Calculated properties

chlorine at the coincidence-lattice interface between the (111) face of Ir and the (001) face of TiN, solute occupying an Ir site 1.3 Å from the interface plane, one per 1.02 nm², surface cells matched 16:11, rotated by 4.3°, TiN strained 3.6% and 0.3%
functional: r²SCAN
remark: not checked against measurements; an idealized interface, with no sites tried inside the TiN
segregation energy ΔE_seg from a bulk Ir substitutional site (negative if bound): -2.27 eV

elementary step Mo(CO)4* + * → Mo(CO)3* + CO* on Mo(111)
functional: RPBE//rev-vdW-DF2
remark: this method puts whole depositions too far uphill
energy of reaction with all species adsorbed separately: -0.68 eV

4H-silicon carbide, point defect Zn(Si), 4H polytype, charge 0, spin 1, on the hexagonal site of Si, about Cs symmetry, nucleus: Si with 4 C at 1.87 to 1.90 Å, 1.87 Å from the atom with the most spin
functional: PBEsol on HSE06 geometries
local spin population from Voronoi analysis: 0.010 electrons

amorphous InGaZnO4 with 6.9 OH per nm², Si atom (in ClH2Si; bonded to 2 H and Cl, and to O of the surface) of reacted SiH2Cl2 (split into ClH2Si (on O) and Cl (on Ga)), coverage 0.86 per nm²
functional: r²SCAN ΔSCF on r²SCAN+rVV10 geometries
remark: not checked against measurements; one small patch, and a learned potential made the glass; the surface is metastable, as it has a lower form; other products may be lower
Si 2p3/2 core-level shift relative to Si bonded to 2 H and 2 Cl in gas-phase SiH2Cl2: -2.07 eV
initial-state contribution to the Si 2p3/2 core-level shift relative to Si bonded to 2 H and 2 Cl in gas-phase SiH2Cl2: -1.01 eV
final-state term of ΔE_B(Si 2p3/2) relative to Si coordinated to 2 H and 2 Cl in gaseous SiH2Cl2: -1.06 eV

clean CoSi2(111) terminated by a Si-Co-Si trilayer, reaction Hf(NMe2)4 → C8H23HfN4* + H* (by C-H scission; Hf(NMe2)4 = tetrakis(dimethylamido)hafnium), 1.10 nm² slab cell, gas phase at 10 Pa
functional: transition-state theory on optB88-vdW//r²SCAN+rVV10
remark: r2SCAN+rVV10 missed its lab check on sticking probabilities; assumes that the H is carried off; with estimated vibrations
log10 of the net turnover frequency in s⁻¹ at 150 °C, neglecting competing reactions: -1.3
log10 of the net turnover frequency in s⁻¹ at 250 °C, neglecting competing reactions: 1.4
log10 of the net turnover frequency in s⁻¹ at 350 °C, neglecting competing reactions: 3.2
log10 of the net turnover frequency in s⁻¹ at 450 °C, neglecting competing reactions: 3.6

one excess H2O in molecular or dissociated (2 OH) form in a-InGaZnO (In/Ga/Zn = 3/2/1), at a site beside a void where it rests at charge 0 as two hydroxyls, with O bonded to In at 2.11 Å, In at 2.14 Å, and O bonded to Zn at 1.99 Å, In at 2.06 Å
functional: HSE06 (relaxed in HSE06)
remark: a learned potential made the glass; not checked against measurements, and a related check on crystals missed; one site in one model
energy change on splitting the molecule into two hydroxyl groups: -0.33 eV

a free-standing (-111) film of 6 cation layers cut from monoclinic (P21/c) Hf0.5Zr0.5O2, Hf and Zr in alternate planes, bare, doped with 1 La for Hf and 1 interstitial H per 44 Å² cell, dopants in the second cation layer
functional: r²SCAN on r²SCAN+rVV10 geometries
remark: not checked against measurements
energy of solution of hexagonal La2O3 with uptake of H2O and formation of monoclinic HfO2: 0.887 eV per La
change in vacuum-level offset upon doping (face nearer the dopants minus far face): 0.59 eV

a-SiO2 slab with 4.1 surface OH per nm², HfI4 adsorbed on a full inhibitor layer of bis(dimethylamino)dimethylsilane (bound by SiMe2(NMe2)2 + H* → SiC4H12N* + C2H7N; 2.1 per nm²), less one molecule per cell,, A = 1.45 nm² per cell
functional: transition-state theory on HSE06-D3(BJ)//r²SCAN+rVV10
remark: not checked against measurements; one patch of a glass that a learned potential made; the reference layer relaxed to a lower form; the slab has a lower form; with estimated vibrations
Arrhenius activation energy E_a,des for desorption of the intact molecule, T = 250 °C: 1.17 eV
log10 of the rate coefficient for molecular desorption in s⁻¹ at 150 °C: 4.5
log10 of the rate coefficient for molecular desorption in s⁻¹ at 250 °C: 7.2
log10 of the rate coefficient for molecular desorption in s⁻¹ at 350 °C: 9.0